Computed values

Within r2SCAN on r2SCAN+rVV10 geometries, a surface Ir atom (bonded to 9 Ir, and to Cl of the adsorbate; level with the adsorbate-free surface's top heavy atom; one of 6 alike) beside the adsorbed product of the step MoCl4* → MoCl3* + Cl* (earlier: MoCl5 dissociates at its bond to Cl) on adsorbate-free Ir(111) (coverage 0.98 per nm²) (remark: the product may have lower forms) is found to have a Bader charge of Ir (ground state) of 0.09 e, a Bader charge of Ir (with the core hole, counting its charge) of -0.08 e and a range of the initial-state Ir 4f7/2 shifts over the like atoms (highest less lowest) of 0.24 eV.